DFT results

PET-OMat-S (machine-learned potential) predicts that AgCo2Ni (P4mm) has a cell volume per atom of 13 Å³ per atom.
PET-OMat-S (machine-learned potential) predicts that Sr3Ti2HfO9 (P4/mmm, no. 123) ((001) biaxial strain, ε∥ = +2.25%, ε⊥ = 0) has an E_strain of 15.38 meV/atom and an average in-plane stress (tensile positive) of 7.954 GPa.
DFT-HSE06 gives AlB5N6 (P-6m2, no. 187) a calculated band-gap energy of 5.0 eV.
GFN1-xTB (tight binding) predicts that SnSi5 (P3m1, no. 156) (with the lattice vectors of GeSi5) has a Voigt–Reuss–Hill shear modulus of 31.85 GPa, an aggregate Young's modulus Y (VRH) of 86.40 GPa, an elastic constant C11 of 146.5 GPa, an elastic constant C12 of 79.44 GPa, an elastic constant C13 of 69.11 GPa and an elastic constant C33 of 175.7 GPa.
SevenNet-0 (machine-learned potential) predicts that NbV3O8 (Pmmm, no. 47) (remark: without LO-TO splitting) has an ω_max(Γ) of 670 1/cm.
DFT-r2SCAN gives ScGa2Al3N6 (P3m1, no. 156) (remark: without LO-TO splitting) an ω_max(Γ) of 830 1/cm.
rev-vdW-DF2 gives NbTaTe4 (P-6m2, no. 187) an average DOS within approximately ±0.2 eV of the Fermi level of 0.983 states/eV per atom.
GW (G0W0 from PBE) predicts that cubic perovskite CsCaF3 (Pm-3m) has a calculated band-gap energy of 10.4 eV.
PET-OMat-S+D3(BJ) (machine-learned potential) gives SnSSe (P63mc, no. 186) a cell volume per atom of 24 Å³ per atom.
DFT-PBEsol predicts that Cs4Ti2S5 (Cm, no. 8) (remark: doubtful) has an electron effective mass of 7.61 m₀.
DFT-PBE predicts that Sc2GaN3 (Immm, no. 71) has a Voigt–Reuss–Hill shear modulus of 116.3 GPa and an aggregate Young's modulus Y (VRH) of 291.3 GPa.
DFT-r2SCAN gives Hg2SeTe (P3m1, no. 156) a frequency of the lowest Γ-point optical mode (negative values denote imaginary frequencies) of 16.38 1/cm.
DFT (LDA) predicts that NBT (NaBiTi2O6) (R3, no. 146) (4 GPa) has a calculated band-gap energy of 2.5 eV. When Na0.5Bi0.5TiO3 (alloy, R3c) at ambient pressure is measured, the optical gap is 3.03 eV (ceramic, UV-visible).
optB88-vdW predicts that Li2NbPO6 (R3, no. 146) (with the lattice vectors of Li2NbSbO6) has a calculated Eg (direct) of 2.517 eV.
SevenNet-l3i5 (machine-learned potential) predicts that Al7P3As4 (C2, no. 5) ((001) biaxial strain, ε∥ = +2%, ε⊥ = 0) has an E_strain of 9.221 meV/atom and an average in-plane stress (tensile positive) of 3.166 GPa.
HSEsol gives manganochromite (manganese(II) chromite) (with the lattice vectors of CuCr2O4) a net magnetic moment μ of 0.1 Bohr magnetons per atom. As measured, unstrained MnCr2O4 (spinel, Fd-3m) has a saturation moment per atom of 0.171 μB.
DFT-PBEsol gives PtPdSi2 (Pmn21) (+2.4% uniaxial strain along [100], other dimensions held) an average distance from each atom to its closest neighbor of 2.429 Å, a min. Pd–1NN distance of 2.419 Å and a longest Pd bond length in the first coordination shell of 2.927 Å.
MACE-MPA-0 (machine-learned potential) predicts that HfTiSi4 (Amm2) has a cell volume per atom of 15 Å³ per atom.
DFT (LDA) predicts that HfTi5N6 (P2/m, no. 10) ((001) in-plane biaxial strain of -1.2%) has an average DOS within approximately ±0.4 eV of the Fermi level of 0.384 states/eV per atom.
DFT-PBEsol gives AlGaP2 (P-4m2, no. 115) (uniaxial ε_[110] = -2.25%, ε⊥ = 0) (remark: without LO-TO splitting) an ω_max(Γ) of 446 1/cm.
rigid-ion Morse (force field) gives TiZr2O6 (Immm, no. 71) a frequency of the lowest Γ-point optical mode (negative values denote imaginary frequencies) of -48.72 1/cm.
DFT-r2SCAN predicts that HfGe3O8 (Cmmm, no. 65) ((001) in-plane biaxial strain of -2.4%) has a cell volume per atom of 10 Å³ per atom.
DFT-PBEsol predicts that lithium fluoride (LiF) (Fm-3m, no. 225) (+0.5% [001] uniaxial strain) has an E_strain of 0.058 meV/atom and a longitudinal stress in uniaxial tension (+) or compression (−) of 0.488 GPa.
DFT-PBEsol gives Pb2CGe (R3m) a cell volume per atom of 25 Å³ per atom.